Calculated properties

r2SCAN+rVV10 predicts that the zirconium tantalum telluride Zr₃TaTe₈ (space group R3̄m) has a (ρλ)_max (worst transport axis) of 193 ×10⁻¹⁶ Ω m².
r2SCAN predicts that intermetallic AgZn₆Ga₂ (space group Immm) has an elastic stiffness C11 of 152 GPa, an elastic stiffness C12 of 62.3 GPa, an elastic stiffness C13 of 46.4 GPa, an elastic stiffness C22 of 154 GPa, an elastic stiffness C23 of 60.1 GPa and an elastic stiffness C33 of 77.7 GPa.
r2SCAN predicts that Ba4GaSb (space group Pnma) has an abs(CQ) for Sb of 82.7 MHz and a highest-frequency Sb NQR line of 24.2 MHz.
r2SCAN+U shifted to the HSE06 gap gives CaVAs2O7 (space group P21/c) a long-wavelength refractive index of 1.85, an electronic dielectric constant of 3.41, a refractive index n (λ = 589 nm) of 1.88, a Δn(λ → ∞) of 0.069, an optical anisotropy Δn (589 nm) of 0.073 and a constringence of 33.
r2SCAN predicts that intermetallic MgVRh (space group P4/nmm) has a magnesium electric field gradient (Vzz) of 0.37 ×10²¹ V/m², an EFG asymmetry parameter η at the Mg site of 0.00, an abs(CQ) for Mg of 1.78 MHz, a highest-frequency Mg NQR line of 0.535 MHz, a vanadium electric field gradient (Vzz) of 0.11 ×10²¹ V/m² and an EFG asymmetry parameter η at the V site of 0.00.
r2SCAN gives intermetallic Sc₅PtZn₄ (space group P4/mmm) a DOS at EF of 0.67 per eV per atom.
r2SCAN+rVV10 predicts that C₈H₁₀MnN₁₂ (space group P1̄) has an electron DOS effective mass of 1.6 mₑ, an effective density of states at the conduction band edge at room temperature of 5.1e+19 cm^-3, a splitting between the lowest CB and the next like-spin CB of 0.15 eV, an energy of the opposite-spin conduction band minimum above the CBM of 0.16 eV, a mh of 5.1 mₑ and a valence band DOS mass of 5.0 mₑ.
r2SCAN shifted to the HSE06 gap predicts that the sodium cobalt zinc hydride NaCoZnH₆ (space group P312) has a long-wavelength refractive index of 1.91, an electronic dielectric constant of 3.67, a refractive index n (λ = 589 nm) of 1.96, a Δn(λ → ∞) of 0.222, an optical anisotropy Δn (589 nm) of 0.250 and a constringence of 27.